Computed values

Crystal; Space group; System; Method; Result
(101) Hf4Se surface; No. 122; -; DFT-r2SCAN; surface energy σ 1.37 J/m²
Ag2CdSnTe2Se2; No. 1; -; DFT-r2SCAN; bulk modulus B 44 GPa
ordered Cd0.5Zn0.5SnAs2; No. 82; -; QSGW with the vertex; "bandgap Eg (QSGW + vertex) 0.71 eV; minimum direct band gap from QSGW with vertex corrections 0.71 eV"
Pb6Se5; No. 12; -; r2SCAN+rVV10; "density 8.28 g/cm3; ΔE vs. competing phases 110 meV/atom; cohesive energy per atom 3.42 eV atom⁻¹; DOS(EF) 0.08 per eV per atom"
TiSn24Ge7O40; No. 1; -; HSEsol; magnetic moment per atom 0.00 μB/atom
Ag2BeSiS4; I-4; -; DFT-HSE06; magnetic moment per atom 0.00 μB/atom
NbTe5; No. 63; treated as non-magnetic; r2SCAN+rVV10; formation energy -0.26 eV atom⁻¹
Ir2GaB; No. 63; -; DFT-r2SCAN; average volume per atom 12.4 Å³/atom
Ta2Te3; No. 12; -; r2SCAN+D4; exfoliation energy (E_exf) 17.21 meV/Å^2
zinc metagermanate ilmenite; -; -; DFT-HSE06; calculated band gap Eg 4.37 eV
Ni9GaB8; No. 63; nickel self-interstitial (Ni(i)); DFT-r2SCAN; "Eb of one added Ni atom -1.77 eV; V(host + one Ni atom) − V(host) 12.4 Å3; change in total cell magnetisation on addition of one nickel atom 0.00 μ_B"
Na2HgF4; No. 141; -; r2SCAN+rVV10; average volume per atom 13.2 Å³/atom
BaZn2O3; No. 71; -; r2SCAN+rVV10; "density 6.65 g/cm3; ΔE vs. competing phases 3 meV/atom; cohesive energy per atom 4.43 eV atom⁻¹"
(101) Ba3TiO5 surface; No. 140; -; DFT-r2SCAN; surface energy σ 0.65 J/m²
(010) β-sodium metagallate surface; -; atoms: as cut; r2SCAN+rVV10; "ionization potential (semilocal DFT) 6.73 eV; electron affinity χ from a semilocal functional 3.21 eV"
Ba2VN3; No. 64; neutral vacant vanadium site (Va(V)); DFT-r2SCAN; change in total cell magnetization due to one vacancy 1 μ_B
Ir3Sn7; No. 229; -; DFT-r2SCAN; "density 11.14 g/cm3; ΔE vs. competing phases 23 meV/atom; cohesive energy per atom 4.63 eV atom⁻¹; DOS(EF) 0.09 per eV per atom"
Na2CdGeS4; No. 82; -; DFT-HSE06; average volume per atom 25.2 Å³/atom
Rb2Zr3Te6; No. 12; -; r2SCAN+rVV10; calculated band gap Eg 0.00 eV
Hg2Tl2Te; No. 166; -; optB86b-vdW; formation energy -0.15 eV atom⁻¹
MnFe3O5; No. 63; -; r2SCAN+U; "ΔG(*OH) 0.64 eV; η_OER 0.86 V; free energy change from *OH to *O 2.09 eV; unsigned offset of the step free energy ΔG(OH → O) from 1.6 eV 0.49 eV"
ordered Cd0.125Zn0.875TeO4; No. 5; -; r2SCANh; calculated band gap Eg 2.50 eV
Ba3ZrTi2O9; No. 164; -; DFT-r2SCAN; "density 6.14 g/cm3; ΔE vs. competing phases 6 meV/atom; cohesive energy per atom 6.58 eV atom⁻¹"
(010) Zr3Fe4Si4 surface; No. 71; -; DFT-r2SCAN; surface energy σ 2.25 J/m²